{"formula": "cubic RuTi", "sg": "Pm-3m", "case": "lanthanum diffusion via vacancies, La on an Ru site next to an Ru vacancy, the lowest-energy complex having La shifted to Ti's site, μ limits set by elemental references or spontaneous vacancies, other phases excluded", "xc": "PBEsol on r2SCAN geometries", "remark": "the same calculation in r2SCAN missed its lab check; a structure wasn't relaxed in its final electronic state; may not be converged with the cell's size; an upper bound; diffusion in real samples may be far faster", "activation energy of diffusion with equilibrium vacancies (Ru-rich) [eV]": 6.02, "activation energy of diffusion with equilibrium vacancies (Ti-rich) [eV]": 4.51}